Simulation summary

* YCu in Pm-3m, r2SCAN structure: r²SCAN + SOC ballistic conductance per unit area across the (001) plane 0.600 ×10¹⁵ S/m², ballistic conductance per unit area across the (110) plane 0.664 ×10¹⁵ S/m², ballistic conductance per unit area across the (111) plane 0.695 ×10¹⁵ S/m²
* ZrCo3B2 in P6/mmm, r2SCAN structure: r²SCAN + SOC (remark: the lattice has imaginary phonons at 295 K in one or more functionals) ballistic conductance per unit area across the (0001) plane 1.12 ×10¹⁵ S/m², ballistic conductance per unit area across the (10$\bar{1}$0) plane 0.411 ×10¹⁵ S/m², ballistic conductance per unit area across the (11$\bar{2}$0) plane 0.405 ×10¹⁵ S/m², ballistic conductance per unit area across the (10$\bar{1}$1) plane 0.959 ×10¹⁵ S/m²
* cubic MgCu$_{4}$In in F$\bar{4}$3m, cubic, r2SCAN lattice parameters and atomic positions: r²SCAN + SOC ballistic conductance per unit area across the (001) plane 0.840 ×10¹⁵ S/m², ballistic conductance per unit area across the (110) plane 0.884 ×10¹⁵ S/m², ballistic conductance per unit area across the (111) plane 0.847 ×10¹⁵ S/m²
* orthorhombic KAu$_{3}$Sn$_{3}$ in Pmmn, orthorhombic, r2SCAN-relaxed structure, a < b < c: PBEsol ballistic conductance per unit area across the (001) plane 0.398 ×10¹⁵ S/m², ballistic conductance per unit area across the (100) plane 0.393 ×10¹⁵ S/m², ballistic conductance per unit area across the (010) plane 0.309 ×10¹⁵ S/m², ballistic conductance per unit area across the (110) plane 0.376 ×10¹⁵ S/m², ballistic conductance per unit area across the (101) plane 0.389 ×10¹⁵ S/m², ballistic conductance per unit area across the (011) plane 0.338 ×10¹⁵ S/m²
* tetragonal SrIrGe$_{3}$ in I4mm, tetragonal, r2SCAN lattice parameters and atomic positions: LAK ballistic conductance per unit area across the (001) plane 0.450 ×10¹⁵ S/m², ballistic conductance per unit area across the (100) plane 0.327 ×10¹⁵ S/m², ballistic conductance per unit area across the (110) plane 0.321 ×10¹⁵ S/m², ballistic conductance per unit area across the (101) plane 0.367 ×10¹⁵ S/m², ballistic conductance per unit area across the (111) plane 0.341 ×10¹⁵ S/m²
* cubic ScCu$_{4}$In in F$\bar{4}$3m, cubic, r2SCAN lattice parameters and atomic positions: PBEsol ballistic conductance per unit area across the (001) plane 0.0685 ×10¹⁵ S/m², ballistic conductance per unit area across the (110) plane 0.0718 ×10¹⁵ S/m², ballistic conductance per unit area across the (111) plane 0.0720 ×10¹⁵ S/m²
* hexagonal YCuAl in P$\bar{6}$2m, hexagonal, r2SCAN lattice parameters and atomic positions: r2SCAN ballistic conductance per unit area across the (0001) plane 0.530 ×10¹⁵ S/m², ballistic conductance per unit area across the (10$\bar{1}$0) plane 0.452 ×10¹⁵ S/m², ballistic conductance per unit area across the (11$\bar{2}$0) plane 0.453 ×10¹⁵ S/m², ballistic conductance per unit area across the (10$\bar{1}$1) plane 0.566 ×10¹⁵ S/m²
* rammelsbergite (nickel diarsenide), r²SCAN geometry, c < a < b setting: HSE06 ballistic conductance per unit area across the (001) plane 0.439 ×10¹⁵ S/m², ballistic conductance per unit area across the (100) plane 0.378 ×10¹⁵ S/m², ballistic conductance per unit area across the (010) plane 0.396 ×10¹⁵ S/m², ballistic conductance per unit area across the (110) plane 0.392 ×10¹⁵ S/m², ballistic conductance per unit area across the (101) plane 0.445 ×10¹⁵ S/m², ballistic conductance per unit area across the (011) plane 0.436 ×10¹⁵ S/m²
* rhombohedral Rb$_{4}$Au$_{7}$Sn$_{2}$ in R$\bar{3}$m, rhombohedral, r2SCAN lattice parameters and atomic positions: r²SCAN + SOC ballistic conductance per unit area across the (0001) plane 0.193 ×10¹⁵ S/m², ballistic conductance per unit area across the (10$\bar{1}$0) plane 0.139 ×10¹⁵ S/m², ballistic conductance per unit area across the (11$\bar{2}$0) plane 0.138 ×10¹⁵ S/m², ballistic conductance per unit area across the (10$\bar{1}$1) plane 0.142 ×10¹⁵ S/m²
* IrSn4 in I41/acd, r2SCAN structure: LAK ballistic conductance per unit area across the (001) plane 0.246 ×10¹⁵ S/m², ballistic conductance per unit area across the (100) plane 0.334 ×10¹⁵ S/m², ballistic conductance per unit area across the (110) plane 0.347 ×10¹⁵ S/m², ballistic conductance per unit area across the (101) plane 0.334 ×10¹⁵ S/m², ballistic conductance per unit area across the (111) plane 0.346 ×10¹⁵ S/m²
* LiCaSi2 in Pnma, r2SCAN structure, axes b < a < c: HSE06 ballistic conductance per unit area across the (001) plane 0.183 ×10¹⁵ S/m², ballistic conductance per unit area across the (100) plane 0.208 ×10¹⁵ S/m², ballistic conductance per unit area across the (010) plane 0.362 ×10¹⁵ S/m², ballistic conductance per unit area across the (110) plane 0.354 ×10¹⁵ S/m², ballistic conductance per unit area across the (101) plane 0.195 ×10¹⁵ S/m², ballistic conductance per unit area across the (011) plane 0.349 ×10¹⁵ S/m²
* orthorhombic HfRhGe in Pnma, orthorhombic, r2SCAN-optimized geometry with lattice parameters b < a < c: PBEsol ballistic conductance per unit area across the (001) plane 0.495 ×10¹⁵ S/m², ballistic conductance per unit area across the (100) plane 0.378 ×10¹⁵ S/m², ballistic conductance per unit area across the (010) plane 0.465 ×10¹⁵ S/m², ballistic conductance per unit area across the (110) plane 0.445 ×10¹⁵ S/m², ballistic conductance per unit area across the (101) plane 0.443 ×10¹⁵ S/m², ballistic conductance per unit area across the (011) plane 0.485 ×10¹⁵ S/m²
* Mg$_{2}$Ni$_{3}$Si Laves phase: r2SCAN (remark: not checked against measurements) ballistic conductance per unit area across the (0001) plane 0.677 ×10¹⁵ S/m², ballistic conductance per unit area across the (10$\bar{1}$0) plane 0.343 ×10¹⁵ S/m², ballistic conductance per unit area across the (11$\bar{2}$0) plane 0.336 ×10¹⁵ S/m², ballistic conductance per unit area across the (10$\bar{1}$1) plane 0.361 ×10¹⁵ S/m², ballistic conductance per area, mean over all planes 0.461 ×10¹⁵ S/m²
* Sc3Rh5B2 in P4/mbm, r2SCAN structure: r²SCAN + SOC ballistic conductance per unit area across the (001) plane 0.564 ×10¹⁵ S/m², ballistic conductance per unit area across the (100) plane 0.274 ×10¹⁵ S/m², ballistic conductance per unit area across the (110) plane 0.254 ×10¹⁵ S/m², ballistic conductance per unit area across the (101) plane 0.554 ×10¹⁵ S/m², ballistic conductance per unit area across the (111) plane 0.545 ×10¹⁵ S/m²
* RhGa3 in Cmcm, r2SCAN structure, axes a < c < b: PBEsol ballistic conductance per unit area across the (001) plane 0.517 ×10¹⁵ S/m², ballistic conductance per unit area across the (100) plane 0.382 ×10¹⁵ S/m², ballistic conductance per unit area across the (010) plane 0.514 ×10¹⁵ S/m², ballistic conductance per unit area across the (110) plane 0.419 ×10¹⁵ S/m², ballistic conductance per unit area across the (101) plane 0.413 ×10¹⁵ S/m², ballistic conductance per unit area across the (011) plane 0.496 ×10¹⁵ S/m²
* C15 LuRh$_{2}$ in Fd$\bar{3}$m, cubic, r2SCAN lattice parameters and atomic positions: r²SCAN + SOC ballistic conductance per unit area across the (001) plane 0.480 ×10¹⁵ S/m², ballistic conductance per unit area across the (110) plane 0.479 ×10¹⁵ S/m², ballistic conductance per unit area across the (111) plane 0.466 ×10¹⁵ S/m²